Simulation summary

- NH2/NH-terminated β-Si3N4(0001) (6.0 and 6.0 nm⁻², respectively), reaction N-H* + Sn(tBu)(NMe2)3 → N-Sn(tBu)(NMe2)2* + HNMe2 (first ligand exchange), 1.50 nm² supercell: rev-vdW-DF2//r2SCAN+rVV10 (remark: not checked against measurements; includes a rearrangement after desorption) desorption energy of the gas-phase product -0.73 eV
- fivefold site on the (01-12) surface of GaF3, ligand transfer F* + NbCl5 → Cl* + NbFCl4, which hands Cl to a top Ga atom (originally bonded to 5 F), 2.01 nm² surface cell: ωB97M-V//r2SCAN+rVV10 (remark: not checked against measurements; the ligand ends on another atom) overall reaction energy, separated reactants to separated products -0.54 eV
- theta-Al2O3, magnesium–vacancy complex (Mg_Al–v_O), most stable geometry for each charge state: HSE06 hybrid DFT (remark: not checked against measurements) lowest principal value of the elastic dipole tensor for q = +1, E_F = E_VBM (positive = expansive) 3.6 eV, middle eigenvalue of the elastic dipole tensor, charge state +1, E_F at the valence band maximum (positive for lattice expansion) 4.7 eV, P_1 in the +1 charge state for E_F = E_v (elastic dipole principal values ordered P_1 ≥ P_2 ≥ P_3, positive for dilatation of the crystal) 13.5 eV
- Ru(C6H6) on Al-precovered (9.3 nm⁻²), Al-terminated RuAl(100), surface cell area 1.07 nm²: rev-vdW-DF2 shortest interfacial Ru–Al bond, adsorbate Ru to surface Al 2.56 Å, maximum Ru-C bond length within the adsorbate 2.30 Å, max. C-C bond length (adsorbate) 1.43 Å
- an O vacancy near the interface of amorphous Al2O3 on monolayer MoS2, 3.7 Å into the amorphous Al2O3 from interface 1, at a site bonded to 3 Al, Fermi level at the VBM of monolayer MoS2, against O2 molecules: r2SCAN+rVV10 (remark: one site in one model; includes a wider rearrangement of the stack; the defect moves or rebonds away from this site; not converged with the cell's size; a lower structure may be missing; not checked against measurements) defect formation energy in charge state +2 1.30 eV
- SiO2 layer on the (110) surface of silicon, Si atom (bonded to 1 H at 1.51 Å, 1 O at 1.68 Å and 2 Si at 2.32 to 2.35 Å; bonded to the added H; 0.3 Å into the Si from the interface) at interstitial H (charge -1; 1.1 Å into the amorphous SiO2 from the interface) in a stack: HSE06 ΔSCF (remark: atoms' shifts narrowly missed their lab check; one small model of the interface; the frozen core made Si's shifts 12% too large in test molecules) Si 2p binding energy minus its mean over interior atoms of the silicon without the defect 0.14 eV
- monoclinic HfO2, substitutional niobium on the hafnium site, charge 0, spin 1/2, about C1 symmetry, nucleus: O with 1 Nb at 2.16 Å and 3 Hf at 2.16 to 2.26 Å, 2.16 Å from the atom with the most spin: HSE06 hybrid DFT ¹⁷O A-tensor eigenvalue of smallest magnitude 4.89 MHz, oxygen-17 hyperfine interaction tensor eigenvalue with the middle absolute value 5.76 MHz, oxygen-17 hyperfine interaction tensor eigenvalue farthest from zero -5.98 MHz, core-polarization contribution to the ¹⁷O isotropic hyperfine coupling constant 1.57 MHz
- OH-covered β-Ga2O3(010) (terminal hydroxyl density 5.8 nm⁻², bridging hydroxyl density 5.8 nm⁻²), surface Ga atom (bonded to 4 O, and to S of the adsorbate; 1.9 Å below the adsorbate-free surface's top heavy atom) beside the adsorbed product of the step OH* + H2S → SH* + H2O, areal coverage of 0.73 per square nanometer: r2SCAN+rVV10 (remark: the product may have lower forms) min. Ga-O bond distance 1.89 Å, largest bonded Ga–O distance 2.04 Å, bond length between surface Ga and adsorbate S 2.28 Å
- Mn impurity in the coherent twin boundary (Σ3 [1-10](111) symmetric tilt) of FCC Ir, solute in place of Ir, solute density per area 1.3 nm⁻²: PBEsol + Landauer transport (remark: the same calculation in r2SCAN missed its lab check on pure metals' clean boundaries; what a magnetic solute adds depends strongly on the functional; may not be converged) solute-induced increase in specific grain boundary resistance 0.0561 fΩ m², Sharvin-corrected specific resistance 0.153 fΩ m², R̄ 22.6 %, Landauer conductance per unit area 1.482 ×10¹⁵ S/m²
- V_Mo in the near-interface region of amorphous HfO2 on a MoS2 monolayer, 3.1 Å into the monolayer MoS2 from interface 2, at a site bonded to 6 S, Fermi level at the VBM of monolayer MoS2, against bcc Mo: HISS (remark: one site in one model; the carrier is trapped on other atoms nearby; a hybrid's energy for a metal is a doubtful reference; not checked against measurements) defect formation energy in charge state 0 7.84 eV, defect formation energy in charge state -1 8.79 eV
- outward phosphorus transport at the (111)-oriented palladium surface, 1.7 P nm⁻², initial state: lowest-energy site 2.15–4.3 Å deep, final state: lowest-energy site ≤ 2.15 Å deep: rev-vdW-DF2 (remark: not checked against measurements) zero-point-exclusive overall barrier height 2.30 eV, shift in activation energy due to zero-point vibrations -0.01 eV, attempt frequency at 300 °C 5.8e+12 s⁻¹
- Mo(C6H6)2 on Ru(0001) bearing a (2×2) quarter layer of O at hcp sites, adsorbed without dissociation, 0.99/nm²: r2SCAN+rVV10 (remark: not checked against measurements; partly dissociated, with a bond stretched by over 18%; at best metastable, as a reacted form is lower in r2SCAN+rVV10; a bond of the surface opens) ΔE_ads (negative means binding) -2.01 eV
- Sb on Ti's site in amorphous Ti42Si8N50, mean over sites: r2SCAN meta-GGA (remark: not checked against measurements; a learned potential made the glass; some hops differ from the host atom's; sites were chosen for an easy hop of the host's atom) defect-pair binding energy with a neighbouring V_Ti (positive: attractive, negative: repulsive) 0.32 eV
- Zn2SnO4 in P4122, interstitial Pd: DD-RSH-CAM (remark: a further charge may be stable; a lower state may be missing; this method missed its lab check) highest stable defect charge state 4 e, lowest thermodynamically stable charge state 0.00 e
- a-SiO2 bearing 4.1 Si–CH3 groups per nm², one impact of a neutral 25 eV Kr atom, incidence angle 0° from the normal, closest approach of the incident line 0.98 Å to H 1.2 Å up and 1.54 Å to H 1.4 Å up from the top, substrate temperature 0 K, depths taken below the uppermost host atom, with negative values above it: r2SCAN molecular dynamics (remark: the total energy wasn't well conserved; one trajectory, not a mean; a learned potential made the glass) projectile kinetic energy E_k at time 1.3 fs 25.00 eV, projectile kinetic energy E_k at time 10.3 fs 24.70 eV, projectile kinetic energy E_k at time 19.3 fs 23.02 eV, projectile kinetic energy E_k at time 28.3 fs 19.30 eV, projectile kinetic energy E_k at time 35.8 fs 15.80 eV, projectile kinetic energy E_k at time 38.8 fs 14.48 eV
- cleavage of Hf-O in Hf(OH)3-OZr(OH)3 (cluster model for doped/mixed HfO2) by HF, in water, explicit solvation by 3 further H2O, 1 mol dm⁻³ etchant, mechanism in which the metal first coordinates the new ligand: PBE0-D3(BJ)/SMD//B3LYP-D4 (remark: this method missed its lab check; the change with temperature is unreliable; the metal has fewer neighbors than in many solids, so may react far more easily than its film; the metal may hold too few waters; ωB97M-V's barriers on metals are below measured ones; forms with a further bridge, which can be much lower, were left out) log10 k (Eyring, per bond, k in s⁻¹, 80 °C, 1 M etchant) 6.1
- amorphous phase of In-Ga-Zn-O with 2:3:1 cation stoichiometry, In atom (bonded to 6 O; 3.89 Å from the defect) at an O vacancy holding one H (charge +1; as H on metal; the missing O was bonded to 2 Ga and 1 Zn; nearest metals Ga at 1.7 Å, Zn at 2.2 Å, Ga at 2.2 Å, Zn at 2.8 Å and Ga at 3.2 Å): HSE06 on r2SCAN geometries (remark: such values missed their lab check, which had only other elements; a learned potential made the glass; includes a lasting rearrangement of the glass) ¹¹⁵In NQCC (C_Q) 132 MHz
- homogeneous gas-phase protolytic reaction between Mo(NH2)Cl3 and NH3 producing Mo(NH2)2Cl2 and HCl: r2SCAN-D4//ωB97X-D3(BJ) (remark: the same calculation in ωB97M-V missed its lab check on transition metals' reaction enthalpies) Δ_rH(298 K) 58.6 kJ mol⁻¹
- Ruddlesden-Popper-type Sr4Ti3O10 with calcium substituting for 1 of the strontium atoms in 2 formula units, fully relaxed, space group P1: r2SCAN+rVV10 (remark: not checked against measurements) mean distance between strontium and its coordinating neighbours 2.697 Å, shortest Sr–X bond (X = any bonded atom) 2.425 Å, Sr effective coordination number 10.3, largest deviation of Sr from its ideal lattice site 0.05 Å, mean distance between calcium and its coordinating neighbours 2.522 Å, shortest Ca–X bond (X = any bonded atom) 2.413 Å
- rutile SnO2 in P42/mnm, tetragonal, substitutional rhenium on the tin site, net spin moment: 2 μB for charge +1, 3 μB for charge 0: DD-r2SCAN ΔQ (+1/0) 1.33 amu^½ Å, largest atom displacement on changing charge state, +1/0 0.10 Å
- dicobalt hexacarbonyl tert-butylacetylene adsorbed on bare Cu2O(111), adsorbed without dissociation, 0.81/nm²: r2SCAN+rVV10 (remark: partly dissociated, with a bond stretched by over 18%; the surface is metastable, as it has a lower form; a bond of the surface opens) Bader net charge on the adsorbed molecule or its fragments -0.20 e, shift in the local vacuum level above the surface upon adsorption -0.17 eV
- ZnO, copper–silicon complex (Cu_Zn–Si_Zn), charge +1, C1 symmetry, local vibrational mode: the 2nd highest of 6: RPBE at r2SCAN's lattice (remark: its lab check passed, but had no case like this) ω_harm 816 cm⁻¹
- ordered Hf0.5Zr0.5O2 in Pc, monoclinic, yttrium–hydrogen complex (Y_Hf–H_i), polar orthorhombic phase, Hf and Zr in alternate (001) planes, charge +1, spin 1/2, about C1 symmetry, nucleus: Zr with 7 O at 2.06 to 2.24 Å, 2.16 Å from the atom with the most spin: HSE06 hybrid DFT (remark: the isotropic part is numerically unsure by about 3 MHz; the isotropic part lacks core polarization) ⁹¹Zr hyperfine interaction tensor eigenvalue closest to zero 11.2 MHz, ⁹¹Zr hyperfine interaction tensor eigenvalue of second-largest magnitude 12.6 MHz, ⁹¹Zr principal hyperfine coupling constant of largest magnitude 13.5 MHz
- a free-standing (100) film of 8 cation layers cut from anatase (I41/amd) TiO2, 2×1 cell, with 2 × (O replaced by 2 Cl) on each face per 72 Å² cell: r2SCAN+rVV10 (remark: not checked against measurements) mean metal–ligand bond distance ⟨d⟩ in metal layer 1 numbered from the surface and averaged over the two faces 1.992 Å, mean metal–ligand bond distance ⟨d⟩ in metal layer 2 numbered from the surface and averaged over the two faces 1.946 Å, mean metal–ligand bond distance ⟨d⟩ in metal layer 3 numbered from the surface and averaged over the two faces 1.942 Å, mean metal–ligand bond distance ⟨d⟩ in metal layer 4 numbered from the surface and averaged over the two faces 1.944 Å
- TaN in P-6m2, hexagonal, freestanding (0001) thin film (t = 1.3 nm), thickness 9 atomic layers, two Ta-terminated surfaces, plus an ordered top-side N adlayer, areal density 6.7 at./nm², T = 300 K, I ∥ [11-20]: r2SCAN meta-GGA (remark: not checked against measurements; a slightly lower magnetic state may exist) G_ball/W 7.41 G₀/nm, G_ballistic/A 0.442 ×10¹⁵ S/m², ballistic conductance per area normalized to the bulk value 12.4, σ/σ_bulk (same constant τ) 10.8
- amorphous phase of In-Ga-Zn-O with 1:2:1 cation stoichiometry, O atom (bonded to 1 In and 2 Zn; to 1 In, 1 Ga and 2 Zn without the defect; 2.30 Å from the defect) at an O vacancy (charge +2; the missing O was bonded to 1 In, 1 Ga and 1 Zn; nearest metals In at 2.1 Å, Zn at 2.3 Å, Ga at 2.6 Å, Ga at 3.7 Å and Ga at 3.9 Å): r2SCAN meta-GGA (remark: not checked against measurements; a learned potential made the glass; without the cell's charged background, about 0.2 eV higher per unit of positive charge; with the core hole its sign may differ) initial-state contribution to the O 1s binding energy shift from the average over O atoms in the defect-free film 0.02 eV, initial-state ΔBE(O 1s) vs. the same atom without the defect 0.34 eV
- the first transition state in the aqueous cleavage of the Si-N bond of Si(NHSiH3)2(NH2)-NH2 (a cluster model of silicon nitride) by HF2⁻ with NH4⁺, 3 further explicit waters, etchant at 1 mol/L, its parts already together, associative path; at this point: Si-F forms: B3LYP-D4/C-PCM Si–N distance to the leaving group 1.854 Å, magnitude of the imaginary frequency ν‡ 114 cm⁻¹, length of the forming Si–F bond 2.275 Å, angle of the bond being formed to the leaving-group bond 77 degrees
- Ti–N bond cleavage in TiF3-NHTi(OH)3 (a cluster model of an oxidized titanium nitride surface) by OH⁻ in aqueous solution, 3 extra explicit H2O, [etchant] = 1 M, hydrolysis pathway: ωB97M-V/C-PCM//B3LYP-D4 (remark: this method missed its lab check; rough, as its top isn't a saddle; the metal has fewer neighbors than in many solids, so may react far more easily than its film; the metal may hold too few waters; ωB97M-V's barriers on metals are below measured ones; forms with a further bridge, which can be much lower, were left out) free energy of activation ΔG_act (25 °C, max. rise from reactants or any prior minimum) 25.5 kJ mol⁻¹, log10 k (Eyring, per bond, k in s⁻¹, 25 °C, 1 M etchant) 8.3
- complex-formation step [Pt(C2H3O2)(H2O)3]⁺ + C2H3O2⁻ → [Pt(C2H3O2)2(H2O)2] + H2O in aqueous medium, ligand, in any protonation state: acetate: PBE0-D3(BJ)/SMD//B3LYP-D4 with 12 explicit outer waters (remark: the same calculation in ωB97M-V/SMD missed its lab check; the method's mean absolute error on like measurements is 3.3 log units) log10 of the association constant at 25 °C 3.3
- Ta(CH3)3Cl2* → Ta(CH2)(CH3)2Cl2* + H* on Al-terminated Al3Ta(110) with 17.2 H nm⁻² preadsorbed, surface cell area 1.4 nm²: harmonic transition-state theory on optB88-vdW//rev-vdW-DF2 (remark: the same calculation in rev-vdW-DF2 missed its lab check on clean surfaces' barriers; the surface itself rearranges; the layer rearranges into a higher form than its reference, and a lower one may exist; the search may have missed a lower arrangement of the layer; may include a further rebuilding of the surface; a lower path may have been missed; may be too fast, as any rise to the separated fragments isn't counted) base-10 logarithm of the forward reaction rate constant in s⁻¹ at 200 °C -2.8, base-10 logarithm of the forward reaction rate constant in s⁻¹ at 300 °C -0.3, base-10 logarithm of the forward reaction rate constant in s⁻¹ at 400 °C 1.4, log10 of the unblocked reaction probability per gas-surface encounter at 300 °C (no blocking by the layer) -12.7
- gas-phase protolysis Pt(CH3)3Cp + CH3C(O)OH → Pt(CH3C(O)O)(CH3)2Cp + CH4: ωB97M-V//ωB97X-D3(BJ) (remark: this method missed its lab check on activation energies) 298 K activation enthalpy for the singlet channel measured from the separated-reactant asymptote 122.9 kJ mol⁻¹
- amorphous phase of In-Ga-Zn-O with 1:4:1 cation stoichiometry, Ga atom (bonded to 6 O; 3.02 Å from the defect) at interstitial H (charge +1; as a hydroxyl; nearest metals Ga at 2.3 Å, Ga at 2.4 Å, Ga at 2.7 Å, Ga at 3.0 Å and Ga at 3.0 Å): LAK on r2SCAN geometries (remark: such values missed their lab check; a learned potential made the glass) ⁷¹Ga C_Q -25.4 MHz